{"formula": "Al4N3As", "sg": "Cm", "xc": "SOGGA11", "density of states within about 0.2 eV of the Fermi level [states/eV per atom]": 0.048}
{"formula": "V3Zn", "sg": "P4/mmm", "case": "on the lattice of V3Al", "xc": "AM05", "density of states within about 0.2 eV of the Fermi level [states/eV per atom]": 0.957, "mean Fermi velocity [10⁵ m/s]": 2.613}